{"compound": "polar orthorhombic (Pca21) Hf₀.₅Zr₀.₅O₂ with Sr on 3.12% of the cation sites and W on 3.12% of the cation sites", "system": "no applied stress, one quasirandom Hf₁₅Zr₁₅SrWO₆₄ supercell, single-domain homogeneous reversal by way of the T phase (P4_2/nmc)", "method": "r2SCAN+rVV10", "average anion displacement relative to the cations [Å]": 0.568, "effective charge of an anion over its travel [e]": -1.96}
{"compound": "Hf₀.₅Zr₀.₅O₂:Mg (Pca2₁, 6.25% cation-site substitution, 3.12% of O sites vacant for charge balance)", "system": "(111) layer under equibiaxial strain of +2%, one Hf₁₅Zr₁₅Mg₂O₆₂ special quasi-random cell, domain-wall-free switching through Pbcm with oxygen displaced across the cation layers", "method": "r2SCAN+rVV10", "average anion displacement relative to the cations [Å]": 0.794, "effective charge of an anion over its travel [e]": -2.00}
{"compound": "HfO₂:La (Pca2₁, 12.5% cation-site substitution, 3.12% of O sites vacant for charge balance)", "system": "(001) layer under equibiaxial strain of +2%, one Hf₂₈La₄O₆₂ special quasi-random cell, domain-wall-free switching through Pbcm with oxygen displaced across the cation layers", "method": "r2SCAN+rVV10", "remark": "the polar phase is strongly distorted; includes an atom's hop to another site", "average anion displacement relative to the cations [Å]": 0.864, "effective charge of an anion over its travel [e]": -2.04}
{"compound": "Ti-substituted Pca2₁ Hf₀.₂₅Zr₀.₇₅O₂, 6.25% of cation sites", "system": "fully relaxed at zero stress, one Zr₂₃Hf₇Ti₂O₆₄ special quasirandom structure, uniform switching path that exchanges the polar and spacer layers", "method": "r2SCAN+rVV10", "average anion displacement relative to the cations [Å]": 0.561, "effective charge of an anion over its travel [e]": -1.97}